{"formula": "hexagonal LuIrAl", "sg": "P6̄2m", "case": "(101̄0) face, 17.9-Å-thick slab", "xc": "PET-OMat-S (machine-learned potential)", "surface energy [J/m²]": 1.41}
{"formula": "hexagonal Ca₃Mg₄", "sg": "P6₃/m", "case": "(0001) face, 10.9-Å-thick slab", "xc": "MEAM (force field)", "surface energy [J/m²]": 0.47}
{"formula": "corundum-type indium oxide", "case": "(0001) face, 9.7-Å-thick slab", "xc": "r²SCAN", "surface energy [J/m²]": 1.36}
{"formula": "SrNi2Sb2", "sg": "P4/nmm", "case": "(100) surface, 4.5 Å film", "xc": "r²SCAN", "surface energy [J/m²]": 0.69}
{"formula": "BiInO3", "sg": "Pna21", "case": "(010) surface, 5.6 Å film", "xc": "r²SCAN+D3(BJ)", "surface energy [J/m²]": 0.85}
{"formula": "hexagonal ordered ZrZnGa₀.₅Al₀.₅", "sg": "P6̄m2", "case": "(112̄0) face, 6.4-Å-thick slab", "xc": "PET-MAD-S 1.6 (machine-learned potential)", "surface energy [J/m²]": 1.75}
{"formula": "Ti3Sn", "sg": "Cmcm", "case": "(010) surface, 15.6 Å film", "xc": "HSEsol", "remark": "doubtful: it includes the strain energy of another functional's geometry", "surface energy [J/m²]": 1.92}
{"formula": "hexagonal CaPt₂", "sg": "P6₃/mmc", "case": "(101̄0) face, 13.9-Å-thick slab", "xc": "HSE", "remark": "doubtful: it includes the strain energy of another functional's geometry", "surface energy [J/m²]": 1.30}
{"formula": "HfCu2In", "sg": "Fm-3m", "case": "(110) surface, 8.9 Å film", "xc": "GGA-PBEsol", "surface energy [J/m²]": 1.66}
{"formula": "orthorhombic ordered PtGe₀.₅Sn₀.₅", "sg": "Pmmn", "case": "(001) face, 13.7-Å-thick slab", "xc": "r²SCAN", "surface energy [J/m²]": 0.87}
{"formula": "tetragonal Ti₃ZnAl₂", "sg": "P4/mmm", "case": "(101) face, 10.8-Å-thick slab", "xc": "vdW-DF-cx", "remark": "doubtful: it includes the strain energy of another functional's geometry", "surface energy [J/m²]": 2.25}
{"formula": "orthorhombic Al₂Se₃ (aluminum selenide)", "sg": "Imm2", "case": "(110) face, 10.9-Å-thick slab", "xc": "GGA-PBEsol", "surface energy [J/m²]": 0.46}
{"formula": "Hg3STe2", "sg": "Cmc21", "case": "(100) surface, 13.4 Å film", "xc": "SG4", "remark": "doubtful: it includes the strain energy of another functional's geometry", "surface energy [J/m²]": 0.12}
{"formula": "orthorhombic Cu₂SnSSe₂", "sg": "Cmc2₁", "case": "(110) face, 17.6-Å-thick slab", "xc": "GGA-PBEsol", "surface energy [J/m²]": 0.36}
{"formula": "Ag6ZnGa5", "sg": "C2/m", "case": "(010) surface, 13.1 Å film", "xc": "PET-OMAD-S (machine-learned potential)", "surface energy [J/m²]": 0.87}
{"formula": "tetragonal TiV₂", "sg": "I4/mmm", "case": "(110) face, 4.3-Å-thick slab", "xc": "HSEsol", "remark": "doubtful: it includes the strain energy of another functional's geometry", "surface energy [J/m²]": 2.49}